According to r2SCAN+rVV10, a 4-layer stack of H-MoTe2 in AbA BcB CaC AbA stacking (sites lettered from the bottom, anions in capitals, doped by two symmetric gates, carriers at 300 K, atoms held fixed) (remark: not checked against measurements) has a carrier fraction in layer 1 (counted from the bottom) at 0.3×10¹³ cm⁻² electron doping of 0.41, a carrier fraction in layer 2 (counted from the bottom) at 0.3×10¹³ cm⁻² electron doping of 0.36, a carrier fraction in layer 3 (counted from the bottom) at 0.3×10¹³ cm⁻² electron doping of 0.18, a carrier fraction in layer 4 (counted from the bottom) at 0.3×10¹³ cm⁻² electron doping of 0.05, a carrier fraction in layer 1 (counted from the bottom) at 1×10¹³ cm⁻² electron doping of 0.39 and a carrier fraction in layer 2 (counted from the bottom) at 1×10¹³ cm⁻² electron doping of 0.32.
At the LDA level, WSe2 (4 layers, stacked AbA BcB CaC AbA) (sites lettered from the bottom, anions in capitals, doped by two symmetric gates, carriers at 300 K, atoms held fixed) (remark: not checked against measurements) shows a carrier fraction in layer 1 (counted from the bottom) at 0.3×10¹³ cm⁻² electron doping of 0.31, a carrier fraction in layer 2 (counted from the bottom) at 0.3×10¹³ cm⁻² electron doping of 0.40, a carrier fraction in layer 3 (counted from the bottom) at 0.3×10¹³ cm⁻² electron doping of 0.23, a carrier fraction in layer 4 (counted from the bottom) at 0.3×10¹³ cm⁻² electron doping of 0.06, a carrier fraction in layer 1 (counted from the bottom) at 1×10¹³ cm⁻² electron doping of 0.31 and a carrier fraction in layer 2 (counted from the bottom) at 1×10¹³ cm⁻² electron doping of 0.38.
According to r2SCAN+rVV10, a stack of two α-In2Se3-type In2S3 quintuple layers in the AcBbA BcCaB configuration with their tetrahedrally coordinated sides toward the van der Waals gap (sites lettered from the bottom, anions in capitals, doped by two symmetric gates, carriers at 300 K, atoms held fixed) (remark: not checked against measurements) has a carrier fraction in layer 1 (counted from the bottom) at 0.3×10¹³ cm⁻² electron doping of 0.47, a carrier fraction in layer 2 (counted from the bottom) at 0.3×10¹³ cm⁻² electron doping of 0.53, a carrier fraction in layer 1 (counted from the bottom) at 1×10¹³ cm⁻² electron doping of 0.48, a carrier fraction in layer 2 (counted from the bottom) at 1×10¹³ cm⁻² electron doping of 0.52, a carrier fraction in layer 1 (counted from the bottom) at 3×10¹³ cm⁻² electron doping of 0.48 and a carrier fraction in layer 2 (counted from the bottom) at 3×10¹³ cm⁻² electron doping of 0.52.
At the r2SCAN+rVV10 level, parallel bilayer InSe with AbbA BccB stacking (sites lettered from the bottom, anions in capitals, doped by two symmetric gates, carriers at 300 K, atoms held fixed) (remark: not checked against measurements) shows a carrier fraction in layer 1 (counted from the bottom) at 0.3×10¹³ cm⁻² electron doping of 0.49, a carrier fraction in layer 2 (counted from the bottom) at 0.3×10¹³ cm⁻² electron doping of 0.51, a carrier fraction in layer 1 (counted from the bottom) at 1×10¹³ cm⁻² electron doping of 0.49, a carrier fraction in layer 2 (counted from the bottom) at 1×10¹³ cm⁻² electron doping of 0.51, a carrier fraction in layer 1 (counted from the bottom) at 3×10¹³ cm⁻² electron doping of 0.49 and a carrier fraction in layer 2 (counted from the bottom) at 3×10¹³ cm⁻² electron doping of 0.51.